Mo2Te3Se [P-6m2, hexagonal] / HSE06 / computed bandgap: 0.52 eV